Calculated properties

We ran PBE0 on Sr_Hf–Y_Zr in HfZrO4 (Pc) (chemically ordered alloy) (remark: the host may rearrange around Sr_Hf–Y_Zr(+1); the host may rearrange around Sr_Hf–Y_Zr(0)) and found that its transition level above valence band (+1/0) is 1.05 eV.